DFT results

r2SCAN, of the electrons alone, at long wavelengths run on monoclinic O7Sc2Ti2 [C2/m, #12] finished: birefringence = 0.093, refractive index = 2.069